DFT results

| Formula | Space group | Case | Functional | Remark | Result |
|---|---|---|---|---|---|
| gaseous NiF2 | - | name: nickel difluoride | ωB97M-V//ωB97X-D3(BJ) | - | Ni 3d character of the added electron's orbital in the geometry-optimised anion 90 %; F 2p character of the added electron's orbital in the geometry-optimised anion 9 %; √⟨r²⟩ of the excess-electron orbital at the anion's equilibrium structure 0.9 Å |
| R-stacked bilayer H-MoTe2 in the AbA BcB configuration | - | out-of-plane pressure of 2 GPa, stacking labeled bottom to top, anions in uppercase | r²SCAN+rVV10 | not checked against measurements | valence-band maximum (VBM) at Γ vs. vacuum above the slab -4.909 eV; share of the VBM partial charge density in layer 1 from the bottom 47 %; share of the VBM partial charge density in layer 2 from the bottom 53 %; CB edge position (K point) vs. top vacuum level -3.999 eV; layer-projected weight of the conduction band minimum (CBM) on layer 1 from the bottom 100 %; layer-projected weight of the conduction band minimum (CBM) on layer 2 from the bottom 0.00 % |
| InP (F-43m) with C on 3.12% of the P sites (6.1×10²⁰ cm⁻³) | - | periodic array of neutral dopants, at the undoped r2SCAN+rVV10 lattice, no spin-orbit coupling | r²SCAN | not checked against measurements | change in VBM energy due to doping, with the host atom cores as reference 0.045 eV; retained spectral weight at the valence band maximum (VBM) 99 %; C character at the top of the valence band 2.7 %; EC(doped) − EC(undoped) with the host cores aligned -0.065 eV; spectral weight retained by the conduction band edge 96 %; CBM weight on C 2.5 % |
| Ni at the Σ3 (111)[1-10] symmetric tilt grain boundary in bcc Mo | - | most stable interstitial site, one solute atom per 0.69 nm² | r²SCAN | this method missed its lab check | solute binding energy relative to a substitutional site in bulk Mo, negative if bound -1.31 eV |
| O2* dissociation to 2 O* on CH2CHCH2/Ir(111) at a coverage of 2.9 CH2CHCH2/nm² | - | surface cell area 1.03 nm² | r²SCAN+rVV10//rev-vdW-DF2 | the same calculation in rev-vdW-DF2 missed its lab check on clean surfaces' barriers | activation energy (Ea) relative to the adsorbed reactant state 0.15 eV; reverse activation energy relative to the separately adsorbed products 2.68 eV; ΔETS relative to the clean surface (gas-phase reference for both) -0.35 eV |
| amorphous In-Ga-Zn oxide (In:Ga:Zn = 1:4:1) | - | Ga atom (neighbours O at 1.81, 1.86 and 1.87 Å; H at 1.62 Å; nearest metal Ga at 2.95 Å; 1.62 Å from the defect) at an O vacancy holding two H (charge +1; as two H on metals; the missing O was bonded to 3 Ga and 1 Zn; nearest metals Ga at 1.8 Å, Ga at 2.0 Å, Ga at 2.4 Å, Zn at 2.5 Å and Ga at 3.5 Å) | HSE06 on r²SCAN geometries | a learned potential made the glass; the structure isn't a minimum in HSE06; this form is never the stable one in HSE06 | integrated s spin density within the atom's PAW sphere 0.001 electrons; p component of the local spin magnetization in the PAW sphere 0.003 electrons; local d spin magnetization in the PAW sphere 0.001 electrons |
| BI3 on hydroxylated α-cristobalite SiO2(101) with 4.9 Q3 silanols per nm² | - | not dissociated, surface concentration 0.61E14 cm-2 | rev-vdW-DF2//r²SCAN+rVV10 | the same calculation in r2SCAN+rVV10 missed its lab check | adsorption energy E_ads (negative = exothermic) -0.86 eV |
| the aqueous half-reaction [Ti(OH)4(H2O)2] + e⁻ ⇌ [Ti(OH)4(H2O)]⁻ + H2O | - | - | LC-ωPBE-D3(BJ)/SMD//B3LYP-D4 with no outer waters and a literature proton hydration energy | the same calculation in ωB97M-V/SMD missed its lab check; the method's mean absolute error on like measurements is 0.44 V | standard reduction potential E° versus the standard hydrogen electrode -0.90 V |
| amorphous InGaZnO_x (In/Ga/Zn molar ratio 1/1/4) | - | Zn atom (with a share of the trapped electrons; neighbours O at 1.94 and 2.06 Å; nearest metal Zn at 2.50 Å; 1.07 Å from the defect) at an O vacancy holding one H (charge -1; as H on metal; the missing O was bonded to 4 Zn; nearest metals Zn at 1.1 Å, Zn at 1.6 Å, Zn at 2.2 Å, Zn at 3.2 Å and Zn at 3.3 Å) | HSE06 ΔSCF on r²SCAN geometries | not checked against measurements; a learned potential made the glass; metals trap two of the electrons, and in HSE06 such forms are almost never as stable as charge +1; includes a lasting rearrangement of the glass; without the cell's charged background, about 0.2 eV higher per unit of positive charge | ΔEB(Zn 2p) with respect to the pristine-film Zn average 0.33 eV |
| one Hf atom on free-standing graphene with a trivacancy | - | - | HSE06+rVV10 on r²SCAN+rVV10 geometries | not checked against measurements; leaving the opening costs more; this method shows no barrier at that structure | penetration barrier through the sheet from the landing site -0.01 eV |
| SiH3* on Ru/Si-terminated RuSi(110) (CsCl-type) | - | surface cell area 0.97 nm² | rev-vdW-DF2 | - | work function at a coverage of 1.0 per nm² 5.08 eV; average Bader charge per adsorbate at a coverage of 1.0 nm⁻² 0.11 e; work function at a coverage of 2.1 per nm² 5.04 eV; average Bader charge per adsorbate at a coverage of 2.1 nm⁻² 0.11 e; work function at a coverage of 3.1 per nm² 5.04 eV; average Bader charge per adsorbate at a coverage of 3.1 nm⁻² 0.10 e |
| diamond cubic Si | Fd-3m | interstitial Ti, with the pure elements as reservoirs | rev-vdW-DF2 with HSE06 band edges | a lower state may be missing; not checked against measurements | midgap formation energy 1.28 eV; q minimizing the formation energy E_f(q) at EF = Eg/2 above the VBM 1 e |